Simulation summary

compound & system & theory & remark & lowest-energy charge state over the entire InAs bandgap [e] \\
\hline
O vacancy with extra F near the In-terminated InAs(001)/Al₂O₃ interface & 0.4 Å into the amorphous Al2O3 from interface 1, the upper cation-terminated (001) face of InAs against Al2O3 & HISS & one site in one model; shallow levels aren't counted; includes a wider rearrangement of the stack & 1 \\